1. Ti₆Ag₅Au₃ in Amm2: PBEsol mean interatomic distance between silver and its 10 nearest neighbouring atoms 2.822 angstrom